Computed values

| compound | theory | remark | result |
|---|---|---|---|
| TiH<sub>2</sub>(101)/Ba<sub>4</sub>Ta<sub>2</sub>O<sub>9</sub>(0001) | r2SCAN+rVV10 | - | shortest film–substrate distance 2.84 angstrom; interface dipole Δ 0.85 eV |
| Si(110)–ZrSi interface, with interfacial Mo | r2SCAN with HSE06 band edges | this method failed its lab check | φ<sub>Bn</sub> 0.39 eV; φ<sub>Bp</sub> 0.73 eV |
| V<sub>2</sub>AlC(0001)/WS<sub>2</sub>(0001) | r2SCAN+rVV10 | this method failed a lab check: work of separation | work of separation W<sub>sep</sub> 1.90 J m-2 |
| film of ScB<sub>2</sub>(10-11) on SrSnO<sub>3</sub>(001) | r2SCAN+rVV10 with HSE06 band edges | this method failed a lab check: a barrier's change between two metals on one substrate | φ<sub>Bn</sub> -0.08 eV; φ<sub>Bp</sub> 3.65 eV |
| Fm-3m TaN(100) on Pnma YScO3(100) | r2SCAN+rVV10 | this method failed a lab check: work of separation | work of separation W<sub>sep</sub> 2.42 J m-2 |
| 6H-SiC(000-1)–VH<sub>2</sub> interface | r2SCAN meta-GGA | - | interface energy per unit area 1.14 J m-2 |
| P63/mmc Sr(0001) on Pm-3m LaMg(111) | r2SCAN+rVV10 | - | work of separation W<sub>sep</sub> 1.14 J m-2; shortest film–substrate distance 3.27 angstrom; junction contact potential -0.56 eV |
| ZrSi<sub>2</sub>(021)/InVO<sub>4</sub>(001) | r2SCAN+rVV10 | - | shortest film–substrate distance 1.68 angstrom; interface dipole Δ 0.80 eV |
| amorphous Al<sub>2</sub>O<sub>3</sub> covered by crystalline V<sub>3</sub>ZrC<sub>4</sub> | r2SCAN with HSE06 band edges | a learned potential made the glass; doubtful | φ<sub>Bp</sub> 4.029 eV |
| AlAs(110)–CoSn<sub>2</sub> interface | r2SCAN meta-GGA | - | interface energy per unit area 0.85 J m-2 |
| film of TaSi<sub>2</sub>(10-10) on CsPbF<sub>3</sub>(110) | r2SCAN+rVV10 with HSE06 band edges | this method failed a lab check: a barrier's change between two metals on one substrate | φ<sub>Bp</sub> 1.90 eV |
| O-terminated diamond(111)–CaSi interface | r2SCAN meta-GGA | - | interface energy per unit area -5.95 J m-2 |